With r²SCAN, we obtain for tetragonal Ba$_2$NiZn$_4$ in I4/mmm an interband ε2 (0.5 eV) of 24, an interband ε2 (0.75 eV) of 16, an interband ε2 (1 eV) of 16, an interband ε2 (1.25 eV) of 19, an interband ε2 (1.5 eV) of 13 and an interband ε2 (2 eV) of 11.
Calculations on tetragonal Ir$_2$PY in I4$_1$/amd with r²SCAN yield an interband ε2 (3 eV) of 14 and an interband ε2 (5 eV) of 8.9.
With r²SCAN, we obtain for orthorhombic GeIr$_2$Y$_6$ in Immm an interband ε2 (3 eV) of 13 and an interband ε2 (5 eV) of 7.2.
With r²SCAN, we obtain for HfMnNiAl5 in I4mm an interband ε2 (3 eV) of 18 and an interband ε2 (5 eV) of 11.
Calculations on orthorhombic Mo$_3$Si$_3$W$_2$ in Ibam with r²SCAN yield an interband ε2 (0.5 eV) of 84, an interband ε2 (0.75 eV) of 79, an interband ε2 (1 eV) of 61, an interband ε2 (1.25 eV) of 46, an interband ε2 (1.5 eV) of 36 and an interband ε2 (2 eV) of 22.
Calculations on hexagonal NRe$_2$ in P6$_3$/mmc with r²SCAN yield an interband ε2 (3 eV) of 18 and an interband ε2 (5 eV) of 17.
With r²SCAN, we obtain for orthorhombic GeNbTa in Pnma an interband ε2 (3 eV) of 16 and an interband ε2 (5 eV) of 11.
With r²SCAN, we obtain for trigonal In$_2$La$_2$Pd$_3$Pt in P3m1 an interband ε2 (0.5 eV) of 89, an interband ε2 (0.75 eV) of 43, an interband ε2 (1 eV) of 24, an interband ε2 (1.25 eV) of 16, an interband ε2 (1.5 eV) of 13 and an interband ε2 (2 eV) of 7.5.
Calculations on Zr5Zn in Cmmm with r²SCAN yield an interband ε2 (3 eV) of 15 and an interband ε2 (5 eV) of 6.8.
With r²SCAN, we obtain for orthorhombic Al$_8$Cu$_3$Y$_3$ in Immm an interband ε2 (0.5 eV) of 44, an interband ε2 (0.75 eV) of 38, an interband ε2 (1 eV) of 34, an interband ε2 (1.25 eV) of 31, an interband ε2 (1.5 eV) of 27 and an interband ε2 (2 eV) of 28.
Calculations on monoclinic N$_6$Sc$_3$YZr$_2$ in C2/m with r²SCAN yield an interband ε2 (3 eV) of 3.2 and an interband ε2 (5 eV) of 5.3.
With r²SCAN, we obtain for hexagonal Sn$_4$Y$_5$ in P6$_3$/mcm an interband ε2 (0.5 eV) of 57, an interband ε2 (0.75 eV) of 44, an interband ε2 (1 eV) of 20, an interband ε2 (1.25 eV) of 15, an interband ε2 (1.5 eV) of 14 and an interband ε2 (2 eV) of 18.
With r²SCAN, we obtain for tetragonal CrPt$_2$Zn in I4/mmm an interband ε2 (3 eV) of 15 and an interband ε2 (5 eV) of 6.8.
With r²SCAN, we obtain for tetragonal AlCo$_2$Mn in P4/mmm an interband ε2 (0.5 eV) of 75, an interband ε2 (0.75 eV) of 37, an interband ε2 (1 eV) of 22, an interband ε2 (1.25 eV) of 15, an interband ε2 (1.5 eV) of 12 and an interband ε2 (2 eV) of 18.
With r²SCAN, we obtain for orthorhombic Au$_3$La$_2$Zn in Fmmm an interband ε2 (3 eV) of 4.6 and an interband ε2 (5 eV) of 6.5.
Calculations on tetragonal Ag$_4$SnZn in P4/mmm with r²SCAN yield an interband ε2 (0.5 eV) of 76, an interband ε2 (0.75 eV) of 34, an interband ε2 (1 eV) of 31, an interband ε2 (1.25 eV) of 31, an interband ε2 (1.5 eV) of 28 and an interband ε2 (2 eV) of 16.